Simulation summary

At the GW (G0W0@PBE) level, rock-salt zinc(II) oxide in Fm-3m (under an applied pressure of 12 GPa) shows a calculated direct band gap of 4.053 eV. When ZnO (wurtzite, P63mc) at ambient pressure is measured, the band gap is 3.37 eV (bulk).